First-principles data

SCAN+rVV10 run on ordered GaTe0.5S0.5 (space group #186), nanosheet, number of layers: 2 (remark: doubtful) finished: electron affinity = 3.8 eV
r2SCAN meta-GGA run on InGaZnO4 (11-20) (space group #160), thickness t = 8.3 Å finished: electron affinity = 4.4 eV
HSE06+D3 run on AuAlClBr3 (space group P1), sheet, 2 layers (remark: doubtful) finished: electron affinity = 3.7 eV
r2SCAN meta-GGA run on ordered In0.4Al0.6P0.4As0.6 (1 0 0) (space group #44), thickness t = 8.1 Å finished: electron affinity = 4.0 eV
DFT (PBEsol) run on MgZnO2 (space group Pna21), (100) surface, 8.5 Å film finished: electron affinity = 3.6 eV
r2SCAN+D3(BJ) run on V2SnPt2Se10 (space group #8), nanosheet, number of layers: 2 finished: electron affinity = 5.7 eV
r2SCAN+D4 run on Sr2CaO3 (10-10) (space group #164), thickness t = 12.3 Å finished: electron affinity = 1.8 eV
r2SCAN meta-GGA run on LaCN2F (1 1 0) (space group #11), thickness t = 12.6 Å finished: electron affinity = 2.2 eV
r2SCAN meta-GGA run on Cd3SSe2 (space group P63mc), (10-10) surface, 3.7 Å film finished: electron affinity = 3.6 eV
r2SCAN+rVV10 run on ZrTiO4 (space group I41md), (110) surface, 7.1 Å film finished: electron affinity = 4.7 eV
mBEEF run on Ga3NPAs (0 1 0) (space group #44), thickness t = 5.5 Å finished: electron affinity = 4.8 eV
r2SCAN meta-GGA run on ordered Sn0.75Ge0.25Se (1 1 0) (space group #13), thickness t = 10.5 Å finished: electron affinity = 3.6 eV
HSE06 hybrid DFT run on LiO (11-20) (space group #187), thickness t = 9.3 Å finished: electron affinity = 1.0 eV
HISS+SOC run on LaHCl2 (space group R3m), sheet, 3 layers (remark: doubtful) finished: electron affinity = 2.5 eV
r2SCAN meta-GGA run on TlMnVCl6 (11-20) (space group #149), thickness t = 12.6 Å finished: electron affinity = 5.7 eV
DFT (PBEsol) run on Cu2ZrS3 (space group C2/m), (100) surface, 9.1 Å film finished: electron affinity = 4.2 eV
r2SCAN meta-GGA run on Rb2ZrCl4Br2 (1 0 1) (space group #87), thickness t = 6.0 Å finished: electron affinity = 3.3 eV
r2SCAN meta-GGA run on Mg2CdZnO4 (space group P3m1), (11-20) surface, 8.3 Å film finished: electron affinity = 3.8 eV
HSE06 hybrid DFT run on LaCuO3 (0 1 0) (space group #57), thickness t = 12.6 Å finished: electron affinity = 3.6 eV
DFT-LDA run on SiSb2Te4 (space group #166), nanosheet, 1-layer finished: electron affinity = 4.3 eV
DFT (PBEsol) run on MgZn2S2Se (1 0 0) (space group #44), thickness t = 11.7 Å finished: electron affinity = 3.7 eV
mBEEF run on Hf2SnSe6 (space group #12), nanosheet, number of layers: 2 finished: electron affinity = 5.6 eV
r2SCAN meta-GGA run on InAl2P2As (0 1 0) (space group #8), thickness t = 8.0 Å finished: electron affinity = 4.0 eV
DFT (PBEsol) run on SrRuNiO6 (11-20) (space group #149), thickness t = 5.0 Å finished: electron affinity = 5.8 eV
HSE06@PBE run on ordered GaP0.6As0.4 (1 0 0) (space group #5), thickness t = 13.1 Å finished: electron affinity = 3.5 eV
HSE06+D3(BJ) run on MoReS4 (space group #8), nanosheet, 1-layer finished: electron affinity = 4.2 eV
rev-vdW-DF2 run on MgSn2O3 (space group #25), nanosheet, number of layers: 2 (remark: doubtful) finished: electron affinity = 2.0 eV
HSE06 hybrid DFT run on HfO2 (space group C2/m), (100) surface, 7.7 Å film finished: electron affinity = 2.6 eV; vs experiment: HfO2 (phase not stated): electron affinity 2.5 eV
HSE06 hybrid DFT run on LiCrSe2, (11-20) thin film, ≈7-Å-thick layer, film plane {110} in the underlying cubic frame, outermost Li exchanged for Na (remark: doubtful) finished: electron affinity = 4.0 eV
DFT (PBEsol) run on ordered LiBa0.5Sr0.5Sb (11-20) (space group #164), thickness t = 9.7 Å finished: electron affinity = 2.3 eV
HSE06+D3 run on SiTe (space group #36), nanosheet, number of layers: 2 finished: electron affinity = 3.7 eV
HSE06 hybrid DFT run on ordered Li2S0.5Se0.5 (1 0 1) (space group #123), thickness t = 16.7 Å finished: electron affinity = 1.0 eV